## tetragonal Ba3SrAg8As8 in #139
r²SCAN results
remark: doubtful: it includes the strain energy of another functional's geometry
energy of mixing ΔE_mix (reference states: BaAg2As2 and SrAg2As2, both in space group I4/mmm): 3.585 meV/atom